Computed values

Formula  Space group  Case  Method  Remark  Result  experiment
trigonal Ti2HfCN2  P-3m1  -  TPSS  -  DOS within ~0.4 eV of EF 0.322 states/eV per atom  -
orthorhombic InGaAlP3  Imm2  Sn incorporated on the P sublattice (Sn_P) (next to 2 Al and 2 In), substitution level 1/15  DFT (PBE)  -  a-axis lattice constant 3.963 Å; cell parameter along the b axis 4.049 Å; c lattice constant 17.31 Å; average distance from the impurity site to the 4 nearest atoms 2.689 Å; volume change per atom 2.529 %  -
rhombohedral ordered CsCl0.5Br0.5  R-3m  Se incorporated on the Br sublattice (Se_Br), substitution level 1/7  PBEsol+D3(BJ)  doubtful: it includes the strain energy of another functional's geometry  substitution energy 3.53 eV  -
HfSnO4  Cmmm  (010) surface, 13.6 Å film  HSE06@PBE  -  ionization potential 8.74 eV  -
monoclinic Ga5AlAs6  Pm  Si incorporated on the Ga sublattice (Si_Ga) (site 4 of 5), substitution level 1/10  r2SCAN meta-GGA  -  a-axis lattice constant 6.959 Å; cell parameter along the b axis 4.025 Å; c lattice constant 9.816 Å; average distance from the impurity site to the 4 nearest atoms 2.417 Å; volume change per atom 0.636 %  -
InGaP2N4O2  P1  -  DFT (PBEsol)  -  theoretical density 4.451 g/cm3; mean nearest-neighbor separation 1.677 Å; a-axis lattice constant 5.193 Å; cell parameter along the b axis 5.211 Å; c lattice constant 5.215 Å; mean bond length at the Ga site for 4-fold coordination 1.896 Å  -
4H-tin(IV) sulfide  -  sheet, 3 layers thick  HSE06@PBE  -  electron affinity χ 5.11 eV  SnS2 (P-3m1): electron affinity = 4.24 eV
ZrTiO4  I-4m2  Si substituting for Ti, 1 in 5  DFT (PBE)  -  a-axis lattice constant 3.888 Å; c lattice constant 10.14 Å; average distance from the impurity site to the 6 nearest atoms 1.845 Å; volume change per atom -2.234 %  -
alpha-sodium metaaluminate  -  -  CHGNet 0.3.0 (machine-learned potential)  -  mean atomic volume 9.8 Å³ per atom  -
α-trisilicon tetranitride  P31c  neutral N vacancy (V_N) (site 3 of 4), periodic cell with 28 atoms  BLYP  doubtful  net spin magnetisation per cell 0.498 μB; highest spin magnetic moment among all atomic sites 0.093 μB  -
(0001)-oriented rhombohedral LiFe6Ge4 surface  R-3m  19.1 Å thick  r2SCAN+rVV10  -  DOS within ~0.2 eV of EF 0.458 states/eV per atom; degree of spin polarisation around EF -11.60 %; highest spin magnetic moment among all atomic sites 2.531 μB  -
Sn2GeSi  Pmm2  As substituting for Sn (next to 2 Ge and 2 Sn), 12.5% As  DFT (PBE)  -  DOS within ~0.4 eV of EF 0.183 states/eV per atom  -